Calculated properties

A neutral vacant H site in orthorhombic HInO$_{2}$ in Pmn2$_{1}$, orthorhombic (32-atom cell) was studied in GGA-PBE, where its mean outward shift of the defect site's first shell of neighbours equals -0.009 Å and its largest shift of a host atom equals 0.059 Å. Within GGA-PBEsol, orthorhombic Y$_{3}$Sb$_{2}$P in Immm, orthorhombic is found to have a density of states within about 0.4 eV of the Fermi level of 0.186 states/eV per atom, a Drude plasma energy (mean over directions) of 2.725 eV, a resistivity times mean free path, ρλ (mean over directions) of 46.92 10⁻¹⁶ Ω m² and an energy of mixing from YSb and YP in the Fm-3m structure of 46.92 meV/atom. monoclinic Na$_{3}$AgSb$_{4}$Se$_{7}$S in Cm, monoclinic was studied in r2SCAN+D3(BJ), where its calculated band gap equals 0.53 eV. Within r²SCAN, YSc2In3N6 in C2/m is found to have a volume of 12.6 Å³/atom. the monoclinic Sn$_{4}$Ge$_{3}$(001) surface in C2/m, monoclinic (12.3 Å film) was studied in GGA-PBE, where its surface energy equals 0.28 J/m2. orthorhombic TiTaAl$_{4}$ in Amm2, orthorhombic was studied in GGA-PBEsol, where its density of states within about 0.2 eV of the Fermi level equals 0.424 states/eV per atom. A 2D sheet of orthorhombic titanium oxybromide in Pmmn, orthorhombic (2 layers) was studied in vdW-DF-cx, where its work function equals 4.71 eV. the B20 RuGe(001) surface (4.8 Å film) was studied in LDA (remark: doubtful: it includes the strain energy of another functional's geometry), where its surface energy equals 1.65 J/m2. Within MACE-MPA-0 (machine-learned potential), the ThCr2Si2-type LaCo$_{2}$P$_{2}$(101) surface in I4/mmm, tetragonal (3.5 Å film) is found to have a surface energy of 1.44 J/m2. A neutral Al vacancy (site 1 of 3) in ZnAl6 in R-3m (28-atom cell, Al-rich) was studied in LDA (remark: doubtful: it includes the strain energy of another functional's geometry), where its formation energy equals 0.95 eV. Within PET-OMAD-S (machine-learned potential), the tetragonal InAlN$_{2}$(110) surface in I$\bar{4}$2d, tetragonal (5.0 Å film) is found to have a surface energy of 1.90 J/m2. Within GGA-PBE, orthorhombic GeSn$_{2}$SiO$_{8}$ in Imm2, orthorhombic is found to have a hole mass (harmonic mean over directions) of 1.448 m_e and a highest zone-centre vibration of the computed cell of 796.4 cm⁻¹.